Computed values

At the DFT (r2SCAN) level, LiBe2BO4 [Pc] shows a D_calc of 2.97 g/cc and a cohesive energy of the solid of 6.07 eV atom⁻¹.
At the DFT (r2SCAN) level, the (01-18) surface of TiWRe2 [R-3m] shows a γ_surf of 3.42 J/m2.
According to DFT (r2SCAN), an ordered Cd0.5Zn0.5GeP2(100) slab [I-4] has an ionization potential (IP) of 5.20 eV.
At the r²SCAN+U+V (U and V by linear response) level, Mg2TiCl6 [P-31m] (element: Ti) shows an energy gap at the r²SCAN+U+V level of 4.89 eV.
According to r²SCAN+rVV10, LiHfFeAs [F-43m] has a net spin moment of 0.00 μ_B/atom.
At the DFT (r2SCAN) level, Ca6Ta7N14 [P-1] shows a spectral width of the transparent region above the lowest plasmon frequency of 0.00 eV, a hyperbolic bandwidth of 0.24 eV, a chroma C* of 19, a L* colour parameter of 50, a red–green coordinate a* of -5 and a b* color value (+ yellow, − blue) of -18.
At the DFT (r2SCAN) level, Ge3SiO8 [P-4] shows a D_calc of 3.32 g/cc, a formation energy ΔE_cp relative to the most competing phases of 76 meV/atom and a cohesive energy of the solid of 5.26 eV atom⁻¹.
According to DFT (r2SCAN), K2GdScS4 [P2/m] has an E_form of -2.08 eV atom⁻¹.